Experimentally, AlO4P (phase not stated) has an optical gap of 8.1 eV. When AlO₄P (No. 4) is calculated with DD-r2SCANH, the calculated band gap is 10.62 eV.
We ran DFT (r2SCAN) on GeO₄Ti (No. 63) and found that its calculated band gap is 1.91 eV.
We ran DFT (r2SCAN) on MnN₂Sc (No. 14) and found that its calculated band gap is 0.00 eV.
We ran DFT (r2SCAN) on GaInV₆ (No. 200) and found that its calculated band gap is 0.00 eV.